Simulation summary

Calculations on tetragonal MnK2F4 in I4/mmm (uniaxially strained by +1.5% along [110], zero transverse strain) with PBEsol+U yield a net moment of 0.0 μB/atom.
With DFT-LDA, we obtain for Mn3Ru3In2C2 in P4mm (+3.6% shear strain between [001] and [110]) a net moment of 0.6 μB/atom.
Calculations on trigonal Co7GeSi in P3m1 with DFT (PBE) yield a net moment of 1.0 μB/atom.
With DFT (PBE), we obtain for cubic Cd2Co21B6 in Fm-3m a net moment of 0.8 μB/atom.
With rev-vdW-DF2, we obtain for tetragonal CoFe2V in P4/mmm (+1.5% uniaxial strain parallel to [100]) (remark: doubtful) a net moment of 1.1 μB/atom.
Calculations on tetragonal Cu3AgCo4 in I4/mmm with revPBE yield a net moment of 0.9 μB/atom.
Calculations on trigonal InCuCo2 in P3m1 with DFT (PBE) yield a net moment of 0.8 μB/atom.
With DFT (PBEsol), we obtain for tetragonal V3C2F in P-4m2 (at the lattice parameters of Ti3C2F) a net moment of 0.3 μB/atom.